Crystal	Space group	Case	Method	Computed band gap [eV]
Au6Cu7	R-3m, rhombohedral	(10-11) surface, 4.2 Å thin film	HSE06	0.00